Simulation summary

When a gain peak (mostly the antisymmetric deformation of CH3 bonded to C) in the infrared difference spectrum (after less before, reacting groups only, field normal to the surface, 20 cm-1 line width) of the step Ru(dmbd)(CO)3 → Ru(dmbd)(CO)2* + CO* (dmbd = 2,3-dimethylbutadiene) on clean W(110) surface (1.1 nm² per periodic cell) is calculated with r²SCAN+rVV10 (remark: such values missed their lab check in r2SCAN+rVV10; the product may have lower forms), the harmonic vibrational frequency is 1478 1/cm.
When one H2 molecule in amorphous Y2Si2O7 (at one cell's bottleneck, in a ring of 2 Y, 3 Si and 5 O atoms, centred 1.72 Å from the nearest atom of the undisturbed glass, closest contact H to O 2.18 Å) is calculated with r²SCAN+rVV10 (remark: a learned potential made the glass), the hop distance over the barrier is 4.8 Å, the maximum net displacement of a glass atom in the jump over the barrier is 0.2 Å, the barrier height of that single hop above the higher of its two minima, at coarser numerical settings is 0.84 eV and the activation energy for that single hop out of the deeper well (coarser computational settings) is 1.20 eV.
When the H in-diffusion saddle point at the (111)-oriented Mo surface (H overlayer of 15.5 nm⁻² (8/cell), least-bound adatom between its lowest-energy sites at depth ≤ 2.15 Å and at 2.15–4.3 Å, the rest remaining on the surface) is calculated with rev-vdW-DF2 (remark: the saddle leads to a state with another adatom moved), the lower of the two H vibrational frequencies perpendicular to the path (host atoms fixed) is 1251 1/cm and the higher frequency of the two H modes orthogonal to the reaction coordinate in a rigid host is 2025 1/cm.
We ran rev-vdW-DF2 on the elementary step CH2CCH(CH2)O* + O* → CH2CH(O)CCH* + OH* on Rh(100) (remark: not checked against measurements) and found that its reaction energy relative to isolated adsorbed species, without coadsorbate interactions is -0.40 eV.
We ran hybrid DFT (HSE06) on the Y_Hf defect in o-hafnium(IV) oxide (No. 29) (charge +1, spin 1, about C1 symmetry, nucleus: Hf with 7 O at 2.02 to 2.18 Å, 2.18 Å from the atom with the most spin) (remark: a lower, rearranged state exists; the defect's images may have set the spin's place; the electron may be partly the host's own; the isotropic part lacks core polarization) and found that its ¹⁷⁷Hf principal hyperfine coupling constant (smallest in magnitude) is -13.9 MHz, its ¹⁷⁷Hf HFC principal value Aii (second largest in magnitude) is -14.6 MHz and its ¹⁷⁷Hf HFC principal value Aii (greatest in magnitude) is -15.4 MHz.
When the Zn_La defect in hexagonal lanthanum sesquioxide (charge +1, spin 1, about Cs symmetry, nucleus: La with 7 O at 2.35 to 2.81 Å, 2.76 Å from the atom with the most spin, mean of 2 alike) is calculated with r²SCAN on HSE06 geometries (remark: a lower, rearranged state exists), the spin density integrated over the atom's Voronoi cell is -0.006 electrons.
We ran optB88-vdW on rev-vdW-DF2 geometries on an ordered monolayer of the phosphonic acid C11H23O3P (R-PO(OH)2 → RPO3H* + ½ H2, R = undec-10-enyl) on clean RuAl(110) surface (surface density 3.19 molecules per nm², 2 in each cell) (remark: not checked against measurements; r2SCAN+rVV10's magnetism here may be an artefact) and found that its reaction energy per molecule relative to the uncoated surface and gas-phase molecules (negative = favorable) is -3.27 eV.
We ran r²SCAN+rVV10 on the reaction Si-Si + H2 → Si-H + H-Si of one molecule with one Si-Si bond in amorphous SiOₓ with x = 1.5 (modelled as Si44O66) (at one 2.34 Å bond picked as typical, with the attacked Si bonded to 2 O and 2 Si, and the leaving Si to 4 Si at angles of 96°, 97° and 104° to the bond) (remark: this method missed its lab check on reaction energies; the glass is a bond-switching model) and found that its ΔrE relative to the infinitely separated molecule and glass, negative if exoergic is 0.51 eV.